DFT results

C4H9NO4S (Pc) | r2SCAN+rVV10 | electron effective mass at 12° from the c axis 1.8 m_e | CB effective mass m_e* at 12° from the a* direction 3.2 m_e | electron effective mass along [010] 5.0 m_e
potassium holmium double tungstate (C2/c) | DFT-r2SCAN | electron effective mass m_e* at 3° to [10−1] 2.3 m_e | electron effective mass m_e* at 21° to [101] 3.6 m_e | electron effective mass along [010] 24 m_e
potassium tetrabromoplatinate(II) (P4/mmm) | r2SCAN+rVV10 | in-plane electron effective mass m*_ab 0.49 m_e | electron effective mass along the c axis 4.7 m_e
K2AcPuO6 (P2_1/c) | DFT-r2SCAN | CB effective mass m_e* at 21° from the a* direction 16 m_e | electron effective mass along [010] 17 m_e | m_e* along [10−1] 36 m_e
FrAuBr3 (I4/mmm) | r2SCAN+rVV10 | in-plane electron effective mass m*_ab 0.13 m_e
Mg3(TeO3)2Cl2 (C2/m) | r2SCAN+rVV10 | electron effective mass along [010] 0.60 m_e | electron effective mass at 13° from c* 0.97 m_e | m_e* at 13° from a 1.5 m_e
BaSr2S3 (P-3m1) | r2SCAN+rVV10 | in-plane electron effective mass m*_ab 0.43 m_e | electron effective mass along the c axis 0.46 m_e
Ag2Sc2PuS6 (C2/m) | DFT-r2SCAN | m_e* at 16° from a 7.5 m_e | electron effective mass along [010] 19 m_e | electron effective mass at 16° from c* 23 m_e
CsNa2LiCl4 (Cmcm) | r2SCAN+rVV10 | a-axis electron effective mass 0.42 m_e | electron effective mass along the c axis 0.45 m_e | electron effective mass along [010] 0.45 m_e
KCePo2 (R-3m) | r2SCAN+rVV10 | in-plane electron effective mass m*_ab 13 m_e
C12H8CuN8NiO4 (C2/c) | r2SCAN+rVV10 | electron effective mass at 14° from the c axis 40 m_e
CsYSiS4 (P2_1) | r2SCAN+rVV10 | electron effective mass along [010] 0.87 m_e | CB effective mass m_e* at 9° from the a* direction 1.2 m_e | electron effective mass at 9° from the c axis 8.7 m_e